First-principles data

compound  system  functional  remark  initial-state chemical shift of the O 1s binding energy from its mean in the defect-free film [eV]  O 1s binding energy shift without final-state effects, relative to the same atom in the absence of the defect [eV]
In-Zn-O in the amorphous phase (In:Zn at. ratio 1:3)  O atom (bonded to 1 In and 3 Zn; 3.53 Å from the defect) at an O vacancy (charge +2; the missing O was bonded to 1 In and 3 Zn; nearest metals Zn at 2.3 Å, Zn at 2.3 Å, Zn at 2.5 Å, In at 2.5 Å and Zn at 3.1 Å)  r²SCAN  not checked against measurements; a learned potential made the glass; includes a lasting rearrangement of the glass; without the cell's charged background, about 0.2 eV higher per unit of positive charge; with the core hole its sign may differ  0.25  0.35